Simulation summary

The (100) surface plane of Ag4Cu in P4/nmm, #129 (4.3 Å slab) was studied in GGA-PBEsol (remark: doubtful: the cell's symmetry or starting geometry may have kept it from a lower structure), where its WF equals 4.39 eV.
Within optPBE-vdW, a (10-11) surface slab of BaFe2H6 (about 9 Å thick, orientation given in the ordered crystal's axes, with chlorine in place of the outermost hydrogen) (remark: doubtful: the cells may differ in a second way, such as a distortion that only some of them made, so their differences needn't come from the stated change) is found to have a WF of 4.87 eV.
The (10-11) surface plane of Ir2Ni3 in R-3m, #166 (4.5 Å slab) was studied in LDA, where its WF equals 4.93 eV.
Within GGA-PBEsol, the (100) surface plane of MgIn2Ga2 in P4/mbm, #127 (7.2 Å slab) is found to have a WF of 4.01 eV.
The (110) surface plane of Fe2CoPd3 in P4/mmm, #123 (7.5 Å slab) was studied in GGA-PBEsol, where its WF equals 4.73 eV.
A (11-20) film of In2AuCoSb2 (about 9 Å thick (on the ordered crystal's own axes)) was studied in rev-vdW-DF2, where its WF equals 4.62 eV.
Within r²SCAN, the (10-10) surface of Y3PtAl3Ge2 in P-62m (12.0 Å film) is found to have a WF of 3.01 eV.
Within HSE12s+SOC, the (100) surface plane of PdZrSb2 in P4/nmm, #129 (6.3 Å slab) is found to have a WF of 4.55 eV.
Within HSE, the (10-10) surface plane of CoCuSn6 in R-3, #148 (7.0 Å slab) is found to have a WF of 4.20 eV.
A (100) surface slab of SrPt2ZnGe (about 9 Å thick, orientation given in the ordered crystal's axes, with palladium in place of the outermost platinum) was studied in HSE12s, where its WF equals 3.62 eV.
Within r²SCAN, the (100) surface of PbSn4SeTe4 in I4/mmm (6.6 Å film) is found to have a WF of 4.34 eV.
The (010) surface of Hf2ZrIn3 in Cmmm (6.6 Å film) was studied in r²SCAN, where its WF equals 3.98 eV.